[transition-state theory on rev-vdW-DF2//r²SCAN+rVV10] bare (111) face of copper, reaction HfCp(NMe2)3 → Hf(C5H5)(NMe2)2* + NMe2* (HfCp(NMe2)3 = (cyclopentadienyl)tris(dimethylamido)hafnium) at a full inhibitor layer of 3-hexyne (bound by hexyne → C6H9* + ½ H2; 2.7 per nm²), 10 Pa gas pressure, 1.48 nm² cell (remark: not checked against measurements; from a constrained structure, not a true saddle; with estimated vibrations): log10 k_fwd (k_fwd in s⁻¹, adsorbed reactant) at 250 °C = -19.2
[transition-state theory on HSE06-D3(BJ)//r²SCAN+rVV10] a-Ta2O5 with an OH site density of 4.7 sites/nm², reaction Ru(PhEt)(Et-chd) → Ru(PhEt)* + Et-chd (Ru(PhEt)(Et-chd) = (1-ethyl-1,4-cyclohexadiene)(ethylbenzene)ruthenium), 10 Pa gas pressure, 1.27 nm² cell (remark: r2SCAN+rVV10 missed its lab check on sticking probabilities; a lower path may exist; a structure isn't fully relaxed; one patch of a glass that a learned potential made; the saddle may be that of another motion; the slab has a lower form; with estimated vibrations): log10 k_fwd (k_fwd in s⁻¹, adsorbed reactant) at 250 °C = -15.9
[transition-state theory on HSE06-D3(BJ)//r²SCAN+rVV10] a-HfO2 with an OH site density of 6.7 sites/nm², reaction BuCCH → C6H9* + H* (by C-H scission; BuCCH = 1-hexyne), 10 Pa gas pressure, 1.19 nm² cell (remark: r2SCAN+rVV10 missed its lab check on sticking probabilities; one patch of a glass that a learned potential made; with estimated vibrations): log10 k_fwd (k_fwd in s⁻¹, adsorbed reactant) at 250 °C = 0.0
[transition-state theory on rev-vdW-DF2//r²SCAN+rVV10] amorphous TiO2 with 4.1 OH per nm², reaction AcOH → OAc* + H* (by O-H scission; AcOH = acetic acid), 1.46 nm² cell, gas at 10 Pa (remark: this method missed its lab check on sticking probabilities; one patch of a glass that a learned potential made; with estimated vibrations): log10 k_fwd (k_fwd in s⁻¹, adsorbed reactant) at 250 °C = 10.8
[transition-state theory on rev-vdW-DF2//r²SCAN+rVV10] bare (0001) face of ruthenium, reaction [C2H3O2]* + Hf(MeCp)2Me(OMe) → Me* + [C2H3O2]Hf(MeCp)2(OMe)* (Hf(MeCp)2Me(OMe) = methoxo(methyl)bis(methylcyclopentadienyl)hafnium) at a full inhibitor layer of acetic acid (bound by AcOH → C2H3O2* + ½ H2; 7.6 per nm²), less one molecule per cell,, 10 Pa gas pressure, 1.57 nm² cell (remark: not checked against measurements; a higher saddle may lie on the way; an unconfirmed saddle; with estimated vibrations): log10 k_fwd (k_fwd in s⁻¹, adsorbed reactant) at 250 °C = -12.9
[transition-state theory on optB88-vdW//r²SCAN+rVV10] a-SiO2 with an OH site density of 4.1 sites/nm², reaction O-H* + RuO4 → O-RuO3(OH)* at a full inhibitor layer of butylphosphonic acid (bound by BuPO3H2 + OH* → PC4H10O3* + H2O; 3.4 per nm²), less one molecule per cell,, 10 Pa gas pressure, 1.45 nm² cell (remark: not checked against measurements; an unconfirmed saddle; one patch of a glass that a learned potential made; the slab has a lower form; with estimated vibrations): log10 k_fwd (k_fwd in s⁻¹, adsorbed reactant) at 250 °C = -1.1
[transition-state theory on rev-vdW-DF2//r²SCAN+rVV10] bare Co(0001), reaction Hf(NMe2)4 → Hf(NMe2)3* + NMe2* (Hf(NMe2)4 = tetrakis(dimethylamido)hafnium) at a full inhibitor layer of (dimethylamino)trimethylsilane (bound by SiMe3(NMe2) → SiC5H14N* + ½ H2; 2.0 per nm²), 1.47 nm² cell, gas at 10 Pa (remark: not checked against measurements; a structure isn't fully relaxed; from a constrained structure, not a true saddle; the inhibitors move aside, over an unknown barrier; with estimated vibrations): log10 k_fwd (k_fwd in s⁻¹, adsorbed reactant) at 250 °C = -12.5
[transition-state theory on optB88-vdW//r²SCAN+rVV10] bare Mo(110), reaction SiH2(NEt2)2 → SiH(NEt2)2* + H* (SiH2(NEt2)2 = bis(diethylamino)silane) at a full inhibitor layer of butanethiol (bound by BuSH → C4H9S* + ½ H2; 5.9 per nm²), 1.54 nm² cell, gas at 10 Pa (remark: not checked against measurements; a surface atom is drawn up, over an unknown barrier; from a constrained structure, not a true saddle; with estimated vibrations): log10 k_fwd (k_fwd in s⁻¹, adsorbed reactant) at 250 °C = -48.8
[transition-state theory on ωB97M-V//r²SCAN+rVV10] amorphous Al2O3 with 7.2 OH per nm², reaction Ru(tmm)(CO)3 → Ru(tmm)(CO)2* + CO (Ru(tmm)(CO)3 = tricarbonyl(trimethylenemethane)ruthenium) at a full inhibitor layer of acetylacetone (enol) (bound by Hacac + OH* → C5H7O2* + H2O; 3.6 per nm²), less one molecule per cell,, 1.11 nm² cell, gas at 10 Pa (remark: not checked against measurements; an unconfirmed saddle; one patch of a glass that a learned potential made; the slab has a lower form; with estimated vibrations): log10 k_fwd (k_fwd in s⁻¹, adsorbed reactant) at 250 °C = -4.8
[transition-state theory on rev-vdW-DF2//r²SCAN+rVV10] hydroxylated monoclinic ZrO2(-111), with 4.5 bridging OH per nm², reaction C3H9Si* + H2O → C3H10OSi + H* at a full inhibitor layer of (dimethylamino)trimethylsilane (bound by SiMe3(NMe2) + H* → SiC3H9* + C2H7N; 3.0 per nm²), 1.33 nm² cell, gas at 10 Pa (remark: r2SCAN+rVV10 missed its lab check on layers' densities and losses; a lower path may exist; with estimated vibrations): log10 k_fwd (k_fwd in s⁻¹, adsorbed reactant) at 250 °C = 1.0
[transition-state theory on rev-vdW-DF2//r²SCAN+rVV10] amorphous Si3N4 with 4.3 NH2 and 4.3 NH per nm², reaction AcOH → OAc* + H* (by O-H scission, opening one of the surface's Si-N bonds; AcOH = acetic acid), 1.16 nm² cell, gas at 10 Pa (remark: this method missed its lab check on sticking probabilities; its edge-sharing tetrahedra may be unusually reactive; one patch of a glass that a learned potential made; the slab has a lower form; with estimated vibrations): log10 k_fwd (k_fwd in s⁻¹, adsorbed reactant) at 250 °C = 8.4
[transition-state theory on optB88-vdW//r²SCAN+rVV10] bare (111) face of platinum, reaction Si(nPr)(OMe)3 → Si(nPr)(OMe)2* + OMe* (Si(nPr)(OMe)3 = trimethoxy(propyl)silane), 10 Pa gas pressure, 1.07 nm² cell (remark: r2SCAN+rVV10 missed its lab check on sticking probabilities; its electronic state is in doubt): log10 k_fwd (k_fwd in s⁻¹, adsorbed reactant) at 250 °C = 2.7
[transition-state theory on rev-vdW-DF2//r²SCAN+rVV10] H-capped germanium (100)-(2×1) surface, one H on each atom of the dimers, reaction Ge-H* + BCl3 → Ge-BCl2* + HCl, 10 Pa gas pressure, 1.28 nm² cell (remark: this method missed its lab check on sticking probabilities; with estimated vibrations): log10 k_fwd (k_fwd in s⁻¹, adsorbed reactant) at 250 °C = 0.4
[transition-state theory on rev-vdW-DF2//r²SCAN+rVV10] bare W(110), reaction [C2H3O2]* + MoCp2H2 → H* + [C2H3O2]MoH(C5H5)2* (MoCp2H2 = bis(cyclopentadienyl)dihydridomolybdenum) at a full inhibitor layer of acetic acid (bound by AcOH → C2H3O2* + ½ H2; 7.4 per nm²), 1.48 nm² cell, gas at 10 Pa (remark: not checked against measurements; from a constrained structure, not a true saddle; with estimated vibrations): log10 k_fwd (k_fwd in s⁻¹, adsorbed reactant) at 250 °C = -75.4
[transition-state theory on optB88-vdW//r²SCAN+rVV10] clean C54-TiSi2(001) surface, reaction BuSH → C4H9S* + H* (by C-H scission; BuSH = butanethiol), 10 Pa gas pressure, 1.57 nm² cell (remark: r2SCAN+rVV10 missed its lab check on sticking probabilities; other bonds change too; the slab has a lower form; with estimated vibrations): log10 k_fwd (k_fwd in s⁻¹, adsorbed reactant) at 250 °C = 3.6
[transition-state theory on ωB97M-V//r²SCAN+rVV10] amorphous Si2N2O (1.7 NH2/nm², 3.4 OH/nm², 3.4 NH/nm²), reaction Ru(tmm)(CO)3 → RuC7H6O3* (in which the surface's Si-N bond parts; Ru(tmm)(CO)3 = tricarbonyl(trimethylenemethane)ruthenium), 10 Pa gas pressure, 1.18 nm² cell (remark: r2SCAN+rVV10 missed its lab check on sticking probabilities; its edge-sharing tetrahedra may be unusually reactive; one patch of a glass that a learned potential made; the slab has a lower form; with estimated vibrations): log10 k_fwd (k_fwd in s⁻¹, adsorbed reactant) at 250 °C = -10.3
[transition-state theory on HSE06-D3(BJ)//r²SCAN+rVV10] native oxide of Co metal (wurtzite CoO(0001) model, 5.7 bridging OH groups per nm²), reaction RuCp2 → Ru(C5H5)* + C5H5* (RuCp2 = bis(cyclopentadienyl)ruthenium), 10 Pa gas pressure, 1.40 nm² cell (remark: r2SCAN+rVV10 missed its lab check on sticking probabilities; a lower path may exist; the saddle covers only part of the step; with estimated vibrations): log10 k_fwd (k_fwd in s⁻¹, adsorbed reactant) at 250 °C = -10.7
[transition-state theory on HSE06-D3(BJ)//r²SCAN+rVV10] native copper oxide modeled as Cu2O(100) with 5.6 bridging OH nm⁻², reaction O-[C3H9Si]* + HfCl4 → O-HfCl3* + [C3H9Si]Cl at a full inhibitor layer of (dimethylamino)trimethylsilane (bound by SiMe3(NMe2) + H* → SiC3H9* + C2H7N; 2.8 per nm²), 10 Pa gas pressure, 1.43 nm² cell (remark: not checked against measurements; with estimated vibrations): log10 k_fwd (k_fwd in s⁻¹, adsorbed reactant) at 250 °C = -11.9
[transition-state theory on optB88-vdW//r²SCAN+rVV10] clean TiN(100), reaction Mo(PhEt)2 → Mo(PhEt)* + PhEt* (Mo(PhEt)2 = bis(ethylbenzene)molybdenum) at a full inhibitor layer of trimethoxy(propyl)silane (bound by Si(nPr)(OMe)3 → SiC5H13O2* + CH3O*; 1.7 per nm²), 10 Pa gas pressure, 1.78 nm² cell (remark: not checked against measurements; from a constrained structure, not a true saddle; with estimated vibrations): log10 k_fwd (k_fwd in s⁻¹, adsorbed reactant) at 250 °C = -32.0
[transition-state theory on HSE06-D3(BJ)//r²SCAN+rVV10] AlN(0001), with NH2 on three in four of the top Al atoms and NH3 on the rest, reaction N-H* + HfCp2Me2 → N-Hf(C5H5)Me2* + CpH (HfCp2Me2 = bis(cyclopentadienyl)dimethylhafnium), 1.00 nm² cell, gas at 10 Pa (remark: r2SCAN+rVV10 missed its lab check on sticking probabilities; crowded by its periodic images; the polar slab has an unscreened field): log10 k_fwd (k_fwd in s⁻¹, adsorbed reactant) at 250 °C = -11.9